First-principles data

| Crystal | Symmetry | Functional | Gravimetric heat capacity at constant volume (298 K) [J g⁻¹ K⁻¹] |
|---|---|---|---|
| CaSc2MoO6 | P1 | r²SCAN+U | 0.599 |